First-principles data

At the r2SCAN+D3(BJ) level, W4S5Se3 (space group P3m1) shows a volume of 18.9 Å³ per atom.